Calculated properties

Compound & Space group & System & Method & Remark & Defect formation energy [eV] \\
\hline
SiGe$_{2}$N$_{4}$ & P2$_{1}$/m & neutral Ge monovacancy (VGe) (site 1 of 2), 28-atom supercell, referenced to the pure elements & MACE-MPA-0 (machine-learned potential) & - & 9.04 \\
RbNbO$_{3}$ & P4mm & neutral Rb monovacancy (VRb), 30-atom supercell, referenced to the pure elements & RPBE & doubtful: it includes the strain energy of another functional's geometry & 3.56 \\
ordered Ga$_{0.75}$Al$_{0.25}$As & P$\bar{4}$m2 & neutral Ga monovacancy (VGa) (site 2 of 2), referenced to the elemental phases, 32 atoms per supercell, biaxial ε$_{∥}$ = +1% in (001) & DFT (PBE) & doubtful: it includes the strain energy of another functional's geometry & 3.00 \\
zeta′-Au$_{5}$Sn & - & neutral antisite Sn on the Au sublattice (SnAu) (next to 9 Au and 3 Sn), 24-atom cell, Sn-rich growth conditions & SevenNet-0 (machine-learned potential) & doubtful: it relaxed to a cell whose proportions differ from the given one's by over 8% & -0.13 \\
rock-salt ZrN & - & neutral N self-interstitial (N$_\text{i}$), 32-atom cell, N-rich growth conditions & r2SCAN meta-GGA & - & 2.61 \\
MoNiSi & F$\bar{4}$3m & neutral Si monovacancy (VSi), 24-atom supercell, referenced to the pure elements & MACE-MPA-0 (machine-learned potential) & - & 2.68 \\
GaAl$_{2}$PAs$_{2}$ & P3m1 & neutral Cu in an interstitial position (Cu$_\text{i}$), 24-atom supercell, referenced to the pure elements & rev-vdW-DF2 & doubtful: it includes the strain energy of another functional's geometry & 1.91 \\
VWMoSi$_{6}$ & Fmm2 & neutral antisite W on the Si sublattice (W$_\text{Si}$) (next to 3 Mo, 5 Si, 1 V and 1 W), 27-atom supercell, referenced to the pure elements & DFT (PBE) & - & 2.85 \\
4H-ZnS & P6$_{3}$mc & neutral S monovacancy (VS) (site 1 of 2), 32-atom cell, Zn-rich growth conditions & DFT (PBEsol) & - & 2.11 \\
beta-Si3N4 & P63/m & neutral N vacancy (site 2 of 2), 28-atom cell, N-rich & DFT (PBEsol) & doubtful: it includes the strain energy of another functional's geometry & 5.73 \\
Ga$_{2}$AlAsSb$_{2}$ & Imm2 & neutral antisite As on the Sb sublattice (AsSb) (next to 4 Ga), 30-atom supercell, referenced to the pure elements & SCAN & doubtful: it includes the strain energy of another functional's geometry & -0.40 \\
NbWTe₄ & P6̄m2, no. 187 & neutral Nb vacancy (VNb), 24-atom supercell, elemental reference states & rev-vdW-DF2 & - & 2.48 \\
Ti$_2$WNbO$_8$ & Cm & neutral F interstitial (F$_{\mathrm{i}}$), relative to the pure elements, supercell of 36 atoms & DFT (PBEsol) & - & -1.55 \\
ZrTa$_{5}$C$_{6}$ & P$\bar{3}$m1 & neutral C monovacancy (VC) (site 2 of 3), 36-atom supercell, referenced to the pure elements & DFT (PBE) & - & 0.18 \\
MgLiN & Imm2 & neutral H interstitial, under -2.4% of biaxial strain in the (110) plane, 24-atom cell, from the pure elements & DFT (PBE) & - & 1.80 \\
InGaAlN$_{3}$ & Cm & neutral Ga monovacancy (VGa) (site 2 of 2), 36-atom supercell, referenced to the pure elements & PET-OMat-S (machine-learned potential) & - & 7.17 \\
Sn$_{2}$Si$_{5}$Ge$_{7}$ & Imm2 & neutral H in an interstitial position (H$_\text{i}$), 28-atom supercell, referenced to the pure elements & DFT (PBE) & doubtful: it includes the strain energy of another functional's geometry & 1.34 \\
ScAlCS & Pmm2 & neutral Sc vacancy, 32-atom cell, from the pure elements & DFT-LDA & doubtful: it includes the strain energy of another functional's geometry & 6.45 \\
TaMo2Cu2Al6 & Cm & neutral Al vacancy (next to 6 Al, 2 Cu, 3 Mo and 1 Ta), 33-atom cell, from the pure elements & AM05 & doubtful: it includes the strain energy of another functional's geometry & 2.74 \\
Al$_{2}$Ir & P4/mmm & neutral H in an interstitial position (H$_\text{i}$), 24-atom cell, Ir-rich growth conditions & PW91 & doubtful: it includes the strain energy of another functional's geometry & -0.64 \\
HfZrMoN3 & P3m1 & neutral Zr vacancy (site 1 of 2), 48-atom cell, from the pure elements & optB88-vdW & doubtful: it includes the strain energy of another functional's geometry & 1.73 \\
ordered W$_{0.25}$Mo$_{0.75}$S$_{0.75}$Se$_{1.25}$ & P3m1 & neutral antisite S on the Se sublattice (SSe) (site 5 of 5), 36-atom supercell, referenced to the pure elements & DFT-LDA & doubtful: it includes the strain energy of another functional's geometry & -0.54 \\
K$_{2}$Sb$_{2}$ZrS$_{6}$ & P$\bar{3}$ & neutral antisite S on the Sb sublattice (SSb), 33-atom supercell, referenced to the pure elements & DFT (PBEsol) & - & 2.32 \\
WMo3S8 & P-6m2 & neutral Li interstitial, 48-atom cell, from the pure elements & PBE+D3(BJ) & - & -0.59 \\
Ti$_{3}$CN$_{2}$ & P$\bar{3}$m1 & neutral B in an interstitial position (B$_\text{i}$), 24-atom supercell, referenced to the pure elements & MACE-MPA-0 (machine-learned potential) & - & 2.71 \\
BeZnO$_{2}$ & I$\bar{4}$2d & neutral Zn monovacancy (VZn), 32-atom supercell, referenced to the pure elements & MACE-MPA-0 (machine-learned potential) & - & 4.49 \\
Mg3ZnO4 & R-3m & neutral Zn vacancy, 32-atom cell, from the pure elements & AM05 & doubtful: it includes the strain energy of another functional's geometry & 5.89 \\
PtSeS & P3m1 & neutral Pt vacancy (next to 6 S), 36-atom cell, from the pure elements & r2SCAN+D3(BJ) & - & 4.57 \\
GaB$_{2}$As$_{3}$ & P3m1 & neutral Cu in an interstitial position (Cu$_\text{i}$), 24-atom supercell, referenced to the pure elements & r2SCAN meta-GGA & doubtful: it includes the strain energy of another functional's geometry & 3.10 \\
GaSiGe2 & P1 & neutral Ge interstitial, 32-atom cell, from the pure elements & PBE+D3(BJ) & doubtful: it includes the strain energy of another functional's geometry & 1.23 \\
MgCd$_{3}$Zn$_{2}$O$_{6}$ & P3m1 & neutral antisite Zn on the Cd sublattice (ZnCd) (site 3 of 3), 48-atom supercell, referenced to the pure elements & r2SCAN meta-GGA & - & -1.11 \\
In2GaAlS6 & R3 & neutral In vacancy (site 2 of 2), 30-atom cell, from the pure elements & DFT-LDA & doubtful: it includes the strain energy of another functional's geometry & 5.12 \\